crystal	case	theory	remark	result
Si2H6 adsorbed on Mo(110) already carrying 10.7 Si adatoms per square nanometre	in-plane cell area 1.12 nm²	rev-vdW-DF2	-	q_ads (Bader) -0.04 e; ΔΦ_ads -0.04 eV; highest adsorbate normal-mode frequency (harmonic approximation) 2155 cm^-1
MoF6 adsorbed on amorphous HfO2 with 6.7 OH per nm²	coverage 0.84 per nm², intact	r2SCAN+rVV10	partly dissociated, with a bond stretched by over 18%; one small patch, and a learned potential made the glass; a bond of the surface opens	adsorbate net charge from Bader analysis -0.80 e; vacuum level shift upon adsorption 0.83 eV
Ir(acac)3 adsorbed on Ir(111) precovered with 3.7 NH per nm²	1.61 nm² cell, acac: acetylacetonate	rev-vdW-DF2	the search may have missed a lower arrangement of the layer	q_ads (Bader) -0.07 e; ΔΦ_ads -0.21 eV; highest adsorbate normal-mode frequency (harmonic approximation) 3102 cm^-1
AlCl3 on a free-standing MoS2 monolayer	non-dissociative adsorption, θ = 0.72 nm⁻²	r2SCAN+rVV10	-	adsorbate net charge from Bader analysis 0.02 e; vacuum level shift upon adsorption 0.67 eV